DFT results

A N_{S} center in tetragonal GaMg₂CuS₄ (I4̄2m, #121) was studied in r²SCAN with HSE06 band edges (remark: further charges may be stable), where its zero-phonon line (ZPL) for electron capture at q = 0 equals 1.92 eV, its Franck–Condon shift for electron capture at charge 0 equals 0.30 eV, its ⟨ħω⟩ (e⁻ capture, initial q = 0) equals 50 meV, its lower bound on the HR factor for electron capture at charge 0 equals 5.9, its classical ΔEb for nonradiative electron capture at charge 0 equals 2.21 eV and its PL peak position for radiative electron capture by the 0 charge state equals 1.62 eV.